Simulation summary

scalar-relativistic r²SCAN run on pair of neutral Lu and W atoms in vacuum, lowest electronic state found finished: energy of the next electron configuration found above the lowest at 0.4 Å separation = 0.12 eV, energy of the next electron configuration found above the lowest at 0.45 Å separation = 0.37 eV, energy of the next electron configuration found above the lowest at 0.5 Å separation = 0.40 eV, energy of the next electron configuration found above the lowest at 0.8 Å separation = 0.37 eV, energy of the next electron configuration found above the lowest at 1.2 Å separation = 0.91 eV, energy of the next electron configuration found above the lowest at 1.3 Å separation = 0.14 eV
scalar-relativistic r²SCAN run on pair of neutral Kr and Pd atoms in vacuum, lowest electronic state found finished: energy of the next electron configuration found above the lowest at 0.35 Å separation = 0.66 eV, energy of the next electron configuration found above the lowest at 0.4 Å separation = 0.78 eV, energy of the next electron configuration found above the lowest at 0.45 Å separation = 0.88 eV, energy of the next electron configuration found above the lowest at 0.7 Å separation = 0.91 eV
scalar-relativistic r²SCAN run on pair of neutral C and Hg atoms in vacuum, lowest electronic state found finished: energy of the next electron configuration found above the lowest at 0.45 Å separation = 0.54 eV, energy of the next electron configuration found above the lowest at 1 Å separation = 0.97 eV, energy of the next electron configuration found above the lowest at 1.1 Å separation = 0.97 eV
scalar-relativistic r²SCAN run on an isolated pair of neutral Pd and Au atoms, lowest electronic state found finished: energy of the next electron configuration found above the lowest at 1.2 Å separation = 0.54 eV, energy of the next electron configuration found above the lowest at 1.3 Å separation = 0.17 eV, energy of the next electron configuration found above the lowest at 1.4 Å separation = 0.46 eV, energy of the next electron configuration found above the lowest at 1.5 Å separation = 0.58 eV, energy of the next electron configuration found above the lowest at 1.6 Å separation = 0.57 eV, energy of the next electron configuration found above the lowest at 1.8 Å separation = 0.45 eV
scalar-relativistic r²SCAN run on an isolated pair of neutral Cr and Pt atoms, lowest electronic state found finished: energy of the next electron configuration found above the lowest at 0.3 Å separation = 0.18 eV, energy of the next electron configuration found above the lowest at 0.35 Å separation = 0.71 eV, energy of the next electron configuration found above the lowest at 0.4 Å separation = 0.96 eV, energy of the next electron configuration found above the lowest at 0.45 Å separation = 0.23 eV, energy of the next electron configuration found above the lowest at 0.5 Å separation = 0.30 eV, energy of the next electron configuration found above the lowest at 0.6 Å separation = 0.48 eV
scalar-relativistic r²SCAN run on pair of neutral Mg and Ca atoms in vacuum, lowest electronic state found finished: energy of the next electron configuration found above the lowest at 2.4 Å separation = 0.38 eV, energy of the next electron configuration found above the lowest at 2.6 Å separation = 0.28 eV, energy of the next electron configuration found above the lowest at 2.8 Å separation = 0.01 eV, energy of the next electron configuration found above the lowest at 3 Å separation = 0.24 eV, energy of the next electron configuration found above the lowest at 3.25 Å separation = 0.49 eV, energy of the next electron configuration found above the lowest at 3.5 Å separation = 0.71 eV
scalar-relativistic r²SCAN run on an isolated pair of neutral H and Fe atoms, lowest electronic state found finished: energy of the next electron configuration found above the lowest at 1.2 Å separation = 0.01 eV, energy of the next electron configuration found above the lowest at 1.3 Å separation = 0.05 eV
scalar-relativistic r²SCAN run on pair of neutral K and I atoms in vacuum, lowest electronic state found finished: energy of the next electron configuration found above the lowest at 1 Å separation = 0.75 eV, energy of the next electron configuration found above the lowest at 1.1 Å separation = 0.62 eV, energy of the next electron configuration found above the lowest at 1.2 Å separation = 0.54 eV, energy of the next electron configuration found above the lowest at 1.3 Å separation = 0.25 eV, energy of the next electron configuration found above the lowest at 1.4 Å separation = 0.50 eV, energy of the next electron configuration found above the lowest at 1.5 Å separation = 0.90 eV